DFT results

Task: estimate the rev-vdW-DF2 result for Sc2Bi2Sb2Te9 in Cm (at 2 GPa).
Answer: mean electron mass 0.83 electron masses

Q: What does DFT (r2SCAN) give for ordered BaMgAl0.25Ga0.75 in I4mm (-0.75% uniaxial strain along [110])?
A: The volume is 30.8 Å³ per atom.